Computed values

Crystal  System  Theory  Combined IAO charge of all outer-sphere H2O molecules [e]
aqueous [IrCl2(H2O)4]²⁺  octahedral, doublet  ωB97M-V/SMD//B3LYP-D4 with 12 explicit outer waters  0.93
aqueous [Ru(C5H10NO2S)(H2O)3]²⁺  octahedral, doublet, ligand bound by 1 amine N, 1 carboxyl O and 1 thioether S; ligand, in any protonation state: L-methioninate  ωB97M-V/SMD//B3LYP-D4 with 12 explicit outer waters  0.51
dication [La(NO$_3$)(H$_2$O)$_7$]²⁺ in water  square antiprismatic, singlet, ligand bound by 1 O; ligand, in any protonation state: nitrate  ωB97M-V/SMD//B3LYP-D4 with 12 explicit outer waters  0.62
[La(HPO$_4$)(H$_2$O)$_7$]⁺(aq)  square antiprismatic, singlet, ligand bound by 1 phosphoryl O, protonated at phosphoryl O; ligand, in any protonation state: phosphate  ωB97M-V/SMD//B3LYP-D4 with 12 explicit outer waters  0.31
[Fe(NH$_2$OH)$_2$(H$_2$O)$_4$]3+ cation in aqueous media  octahedral, sextet, ligand bound by 2 O on N, protonated at amine N ×2; ligand, in any protonation state: hydroxylamine  ωB97M-V/SMD//B3LYP-D4 with 12 explicit outer waters  0.74
[Y(HO$_2$)$_2$(H$_2$O)$_5$]⁺(aq)  tricapped trigonal prismatic, singlet, ligand bound by 2 O and 2 OH, protonated at coordinated O ×2; ligand, in any protonation state: peroxide  ωB97M-V/SMD//B3LYP-D4 with 12 explicit outer waters  0.29
aqueous species [Ir(NH$_3$)$_5$(H$_2$O)]^4+  octahedral, S = 1/2  ωB97M-V/SMD//B3LYP-D4 with 12 explicit outer waters  0.86
aqueous [FeF6]³⁻  octahedral, sextet  ωB97M-V/SMD//B3LYP-D4 with 12 explicit outer waters  -0.69
aqueous [Cu(C2H5O7P2)(OH)(H2O)2]²⁻  square pyramidal, doublet, ligand bound by 2 phosphoryl O, protonated at alcohol O and phosphoryl O; ligand, in any protonation state: 1-hydroxyethane-1,1-diphosphonate  ωB97M-V/SMD//B3LYP-D4 with 12 explicit outer waters  -0.56
[Ga(NH$_3$)$_4$(H$_2$O)$_2$]3+ cation in aqueous media  octahedral coordination, spin singlet  ωB97M-V/SMD//B3LYP-D4 with 12 explicit outer waters  0.48
[NbOF$_2$(OH)$_3$]²⁻ dianion in the aqueous phase  octahedral coordination, spin singlet  ωB97M-V/SMD//B3LYP-D4 with 12 explicit outer waters  -0.49
[Ni(OH)$_4$(H$_2$O)]²⁻ dianion in the aqueous phase  square pyramidal, triplet  ωB97M-V/SMD//B3LYP-D4 with 12 explicit outer waters  -0.90
[TaOF$_5$]²⁻ dianion in the aqueous phase  octahedral coordination, spin singlet  ωB97M-V/SMD//B3LYP-D4 with 12 explicit outer waters  -0.36
[Mn(C$_3$H$_4$N$_2$)(OH)(H$_2$O)$_4$]⁺(aq)  octahedral, sextet, ligand bound by 1 ring N, protonated at ring N; ligand, in any protonation state: imidazole  ωB97M-V/SMD//B3LYP-D4 with 12 explicit outer waters  0.09
dication [Zr(C$_4$H$_4$O$_6$)(H$_2$O)$_6$]²⁺ in water  square antiprismatic, singlet, ligand bound by 1 alcohol O and 1 carboxyl O, protonated at alcohol O and carboxyl O; ligand, in any protonation state: L-tartrate  ωB97M-V/SMD//B3LYP-D4 with 12 explicit outer waters  0.72
triply charged cation [IrCl(H2O)5]³⁺ in water  octahedral, doublet  ωB97M-V/SMD//B3LYP-D4 with 12 explicit outer waters  1.06